First-principles data

Q: What does DFT (PBE) give for Zn5CdO6 (space group P3m1) (remark: doubtful: the gap is so narrow that the bands may be inverted)?
A: The mh* (harmonic average over directions) is 0.308 m0.

Task: estimate the DFT (PBE) result for TaSiC2 (space group P3m1) (+1% biaxial strain parallel to (0001)).
Answer: lattice strain perpendicular to the (0001) planes -0.573 %